DFT results

Formula  Space group  Method  Magnetization M [μ_B/atom]
V2S3Te  #156  HSE12s  0.45
Eu3InO  #221  LDA+U  4.40